DFT results

## Sc<sub>0.75</sub>Mn<sub>0.25</sub>B<sub>2</sub> (P6/mmm), random mixed crystal
r2SCAN meta-GGA results
energy of mixing: 20.4 meV per atom
alloy interaction parameter: 0.327 eV per shared site
mass density: 3.99 g/cm³
excess volume relative to Vegard's law: 1.0 %

## Hf<sub>0.952</sub>Co<sub>0.048</sub>S<sub>2</sub> (P-3m1), random mixed crystal
r²SCAN+rVV10 results
energy of mixing: 23.5 meV per atom
alloy interaction parameter: 1.555 eV per shared site
mass density: 5.98 g/cm³
excess volume relative to Vegard's law: -0.2 %

## Y<sub>0.25</sub>Sr<sub>0.75</sub>B<sub>6</sub> (Pm-3m), random mixed crystal
r2SCAN meta-GGA results
energy of mixing: -6.2 meV per atom
alloy interaction parameter: -0.232 eV per shared site
mass density: 3.53 g/cm³
excess volume relative to Vegard's law: -0.3 %

## Ni0.25Mg1.75GeO4 (Fd-3m), random alloy
r²SCAN+U results
energy of mixing: -2.8 meV per atom
alloy interaction parameter: -0.089 eV per shared site
mass density: 4.59 g/cm³
excess volume relative to Vegard's law: 0.0 %

## Lu<sub>0.25</sub>Sc<sub>0.75</sub>VO<sub>4</sub> (I4<sub>1</sub>/amd), random mixed crystal
r2SCAN meta-GGA results
energy of mixing: 2.7 meV per atom
alloy interaction parameter: 0.086 eV per shared site
mass density: 4.45 g/cm³
excess volume relative to Vegard's law: 0.1 %

## Bi<sub>0.25</sub>Sc<sub>0.75</sub>FeO<sub>3</sub> (R3c), random mixed crystal
r²SCAN+U results
energy of mixing: 32.6 meV per atom
alloy interaction parameter: 0.869 eV per shared site
net spin moment m<sub>s</sub>: 0.00 Bohr magnetons per atom
mass density: 5.59 g/cm³
excess volume relative to Vegard's law: -0.1 %

## Ge<sub>0.756</sub>Cd<sub>0.244</sub>Te (R3m), random mixed crystal
r²SCAN+rVV10 results
energy of mixing: 6.5 meV per atom
alloy interaction parameter: 0.070 eV per shared site
mass density: 6.39 g/cm³
excess volume relative to Vegard's law: 0.1 %

## MnIr<sub>0.25</sub>Ga<sub>0.75</sub> (P4/mmm), random mixed crystal
r2SCAN meta-GGA results
energy of mixing: 3.4 meV per atom
alloy interaction parameter: 0.036 eV per shared site
mass density: 9.01 g/cm³
excess volume relative to Vegard's law: 2.4 %

## Cr0.75Ni0.25B (Cmcm), random alloy
r2SCAN meta-GGA results
energy of mixing: 44.6 meV per atom
alloy interaction parameter: 0.476 eV per shared site
mass density: 6.48 g/cm³
excess volume relative to Vegard's law: 1.0 %

## Nb<sub>3</sub>Te<sub>2</sub>Se<sub>2</sub> (P6<sub>3</sub>/m), random mixed crystal
r²SCAN+rVV10 results
energy of mixing: 23.5 meV per atom
alloy interaction parameter: 0.165 eV per shared site
mass density: 6.88 g/cm³
excess volume relative to Vegard's law: 0.3 %

## B<sub>0.625</sub>Ga<sub>0.375</sub>N (P6<sub>3</sub>/mmc), random mixed crystal
r²SCAN+rVV10 results
remark: The cell didn't keep the structure that is given, since its atoms moved up to 1.1 Å from their sites, so its values are those of a distorted form
energy of mixing: 215.5 meV per atom
alloy interaction parameter: 1.839 eV per shared site
mass density: 3.82 g/cm³
excess volume relative to Vegard's law: 3.0 %

## Zn<sub>0.5</sub>Mg<sub>0.5</sub>V<sub>2</sub>O<sub>4</sub> (I4<sub>1</sub>/a), random mixed crystal
r²SCAN+U results
energy of mixing: -0.4 meV per atom
alloy interaction parameter: -0.012 eV per shared site
net spin moment m<sub>s</sub>: 0.00 Bohr magnetons per atom
mass density: 4.69 g/cm³
excess volume relative to Vegard's law: 0.0 %

## CuAl<sub>0.75</sub>In<sub>0.25</sub>S<sub>2</sub> (I-42d), random mixed crystal
r2SCAN meta-GGA results
energy of mixing: 7.6 meV per atom
alloy interaction parameter: 0.162 eV per shared site
mass density: 3.85 g/cm³
excess volume relative to Vegard's law: 0.0 %

## BaNi<sub>0.5</sub>Co<sub>0.5</sub>O<sub>3</sub> (P6<sub>3</sub>/mmc), random mixed crystal
r²SCAN+U results
energy of mixing: 0.3 meV per atom
alloy interaction parameter: 0.006 eV per shared site
net spin moment m<sub>s</sub>: 0.10 Bohr magnetons per atom
mass density: 6.10 g/cm³
excess volume relative to Vegard's law: 0.5 %

## SrZr<sub>0.875</sub>Hf<sub>0.125</sub>O<sub>3</sub> (Pnma), random mixed crystal
r2SCAN meta-GGA results
energy of mixing: 0.1 meV per atom
alloy interaction parameter: 0.005 eV per shared site
mass density: 5.70 g/cm³
excess volume relative to Vegard's law: 0.0 %

## LaV<sub>0.5</sub>Fe<sub>0.5</sub>O<sub>3</sub> (P2<sub>1</sub>/c), random mixed crystal
r²SCAN+U results
energy of mixing: 4.6 meV per atom
alloy interaction parameter: 0.092 eV per shared site
net spin moment m<sub>s</sub>: 0.00 Bohr magnetons per atom
mass density: 6.54 g/cm³
excess volume relative to Vegard's law: 0.1 %

## Mg<sub>0.875</sub>Mn<sub>0.125</sub>Te (P6<sub>3</sub>mc), random mixed crystal
r²SCAN+rVV10 results
energy of mixing: 2.9 meV per atom
alloy interaction parameter: 0.054 eV per shared site
mass density: 3.90 g/cm³
excess volume relative to Vegard's law: 0.1 %

## La<sub>0.25</sub>Sr<sub>0.75</sub>Pd<sub>2</sub>Ge<sub>2</sub> (I4/mmm), random mixed crystal
r2SCAN meta-GGA results
energy of mixing: 4.0 meV per atom
alloy interaction parameter: 0.106 eV per shared site
mass density: 7.70 g/cm³
excess volume relative to Vegard's law: -0.1 %

## Mo(S<sub>0.6335</sub>Te<sub>0.3665</sub>)<sub>2</sub> (P6<sub>3</sub>/mmc), random mixed crystal
r²SCAN+rVV10 results
energy of mixing: 27.2 meV per atom
alloy interaction parameter: 0.176 eV per shared site
mass density: 5.98 g/cm³
excess volume relative to Vegard's law: 3.2 %

## Sr(O<sub>0.75</sub>N<sub>0.25</sub>)<sub>2</sub> (I4/mmm), random mixed crystal
r2SCAN meta-GGA results
energy of mixing: 120.3 meV per atom
alloy interaction parameter: 0.962 eV per shared site
net spin moment m<sub>s</sub>: 0.00 Bohr magnetons per atom
mass density: 4.44 g/cm³
excess volume relative to Vegard's law: 3.4 %

## Mg<sub>0.125</sub>Zn<sub>0.875</sub>SiN<sub>2</sub> (Pna2<sub>1</sub>), random mixed crystal
r2SCAN meta-GGA results
energy of mixing: -0.4 meV per atom
alloy interaction parameter: -0.016 eV per shared site
mass density: 4.68 g/cm³
excess volume relative to Vegard's law: 0.0 %

## Ti<sub>0.5</sub>Hf<sub>0.5</sub>P<sub>2</sub> (Pnma), random mixed crystal
r2SCAN meta-GGA results
energy of mixing: 22.6 meV per atom
alloy interaction parameter: 0.272 eV per shared site
mass density: 6.31 g/cm³
excess volume relative to Vegard's law: 0.6 %

## Sc<sub>0.75</sub>Ti<sub>0.25</sub>Te (P6<sub>3</sub>/mmc), random mixed crystal
r²SCAN+rVV10 results
energy of mixing: -4.7 meV per atom
alloy interaction parameter: -0.051 eV per shared site
mass density: 5.78 g/cm³
excess volume relative to Vegard's law: 1.0 %

## In<sub>3.5</sub>Ga<sub>3.5</sub>Te<sub>10</sub> (R32), random mixed crystal
r²SCAN+rVV10 results
energy of mixing: 4.9 meV per atom
alloy interaction parameter: 0.048 eV per shared site
mass density: 5.53 g/cm³
excess volume relative to Vegard's law: 0.4 %